Computed values

[r2SCAN+rVV10] Zr10Ga3Sb3 (P-62m): relative area of the {0001} form in the equilibrium morphology = 4.5 %
[DFT (r2SCAN)] α-tetraphosphorus tetrasulfide (C2/c, No. 15): r2SCAN electronic dielectric constant = 5.25
[hybrid DFT (HSE06)] Ba4SnSiS8 (Pmc21): calculated energy band gap = 3.27 eV
[DFT (r2SCAN)] Cu₂HfSn (P6₃/mmc, No. 194), (101̄1) surface plane: E_vac − EF = 4.22 eV
[DFT (r2SCAN)] calcium-ferrite-type CaGa₂O₄: enthalpy of formation = -2.45 eV atom⁻¹
[hybrid DFT (HSE06)] ordered Sr₀.₅Ca₀.₅P (P6̄2m, No. 189): calculated smallest direct gap = 1.82 eV, calculated energy gap including spin-orbit interaction = 1.13 eV, density ρ = 3.01 g/cm3, E_compound − E_competing phases = -3 meV atom⁻¹
[r2SCAN+rVV10] C₂NbZr (R3̄m, No. 166): volume = 12.0 A^3/atom
[DFT (r2SCAN)] GaO₄V₂ (I4₁/amd, No. 141): volume = 10.4 A^3/atom
[DFT (r2SCAN)] AgPt₈ (P3̄1m, No. 162): net magnetic moment μ = 0.00 Bohr magnetons per atom
[r2SCAN+U] Cu₈NaO₂₄Sr₁₅ (C2, No. 5): net magnetic moment μ = 0.00 Bohr magnetons per atom
[r2SCAN+rVV10] FeHfI6 (P-31c): enthalpy of formation = -0.76 eV atom⁻¹
[DFT (r2SCAN)] Ca₃HgPd₃ (Cmcm, No. 63): calculated energy band gap = 0.00 eV
[DFT (r2SCAN)] SbV₂ (I4/mmm, No. 139): density ρ = 6.79 g/cm3, E_compound − E_competing phases = 0 meV atom⁻¹, cohesion energy = 4.24 eV atom⁻¹, DOS at the Fermi level = 0.38 per eV per atom
[r2SCAN+rVV10, against HSE06's band edges] ordered Mg₀.₂Cd₀.₈Se (I4̄, No. 82), O interstitial: donor transition level below the conduction band minimum = 1.70 eV, acceptor ionization energy ΔEA from the valence band edge = 1.54 eV, ionisation energy of the defect's deepest level with respect to the closer band edge = 0.40 eV
[DFT (PBEsol)] Co₄Fe₃Si (I4/mmm, No. 139): volume = 10.8 A^3/atom
[r2SCAN+U] SrLaFeO4 (P4/nmm): net magnetic moment μ = 0.00 Bohr magnetons per atom
[r2SCAN+rVV10] KPt4Ge2 (P42/mnm): volume = 17.4 A^3/atom
[DFT (r2SCAN)] Ca₄Se₃ (R3̄m, No. 166): elongation of the crystal's equilibrium form = 1.01, flatness of the minimum-surface-energy crystal shape = 1, ⟨γ⟩_Wulff = 0.44 J/m^2, E_f of a 5 nm nanoparticle = -1.829 eV atom⁻¹
[DFT (r2SCAN)] Pb2CrO5 (C2/m), (110) surface, no spin: surface energy σ = 0.30 J/m^2
[r2SCAN+rVV10] Ca4Al6O13 (I-43m): K0 = 103 GPa
[hybrid DFT (HSE06)] Ca₂Ge₃O₈ (R3̄m, No. 166): calculated energy band gap = 4.58 eV
[hybrid DFT (HSE06)] gurimite (barium orthovanadate): enthalpy of formation = -2.98 eV atom⁻¹
[DFT (r2SCAN)] Cr₂W (Fd3̄m, No. 227), (211) surface plane, no spin: E_vac − EF = 4.46 eV
[r2SCAN+rVV10] CrF₈Rb₂ (Pnma, No. 62): K0 = 30 GPa
[DFT (r2SCAN)] antifluorite dilithium selenide: density ρ = 2.87 g/cm3, E_compound − E_competing phases = -334 meV atom⁻¹; vs lab value: density 2.83 g/cm³ (fluorite, X-ray)
[DFT-LDA] MoN₆Ti₅ (C2/m, No. 12), compare: mixture: volume V calculated within the local density approximation (LDA) = 9.16 A^3/atom, E_f (LDA) = -1.896 eV atom⁻¹
[r2SCAN, against HSE06's band edges] BaSiO3 (R-3m), Fe on Si's site: donor transition level below the conduction band minimum = 4.43 eV, acceptor ionization energy ΔEA from the valence band edge = 1.06 eV, ionisation energy of the defect's deepest level with respect to the closer band edge = 2.03 eV
[r2SCAN+rVV10] scheelite-type F₄SrZn: K0 = 68 GPa
[r2SCAN+rVV10] Ca3Cu6Sn5 (Immm): K0 = 75 GPa
[DFT (r2SCAN)] In₂P₂Sr (P6₃/mmc, No. 194): density ρ = 4.77 g/cm3, E_compound − E_competing phases = -72 meV atom⁻¹, cohesion energy = 3.46 eV atom⁻¹
[DFT (r2SCAN)] Lu3CoC4 (Immm): enthalpy of formation = -0.38 eV atom⁻¹
[DFT (r2SCAN)] Co2VSi (Fm-3m): density ρ = 7.34 g/cm3, E_compound − E_competing phases = -54 meV atom⁻¹, cohesion energy = 5.15 eV atom⁻¹, DOS at the Fermi level = 0.66 per eV per atom